bare Co(0001), reaction Ru(EtCp)2 → C14H17Ru* + H* (by C-H scission; Ru(EtCp)2 = bis(ethylcyclopentadienyl)ruthenium) at a full inhibitor layer of (dimethylamino)trimethylsilane (bound by SiMe3(NMe2) → SiC5H14N* + ½ H2; 2.0 per nm²), less one molecule per cell,, 1.47 nm² cell by rev-vdW-DF2//r2SCAN+rVV10 (remark: not checked against measurements; the top may be a constrained point on the way into the layer) => transition-state energy (relative to the separated reactants) -0.12 eV, activation barrier (from the adsorbed state) 1.01 eV, shift of the transition-state energy by the inhibitor (inhibited less uninhibited surface, each at its best site) 0.26 eV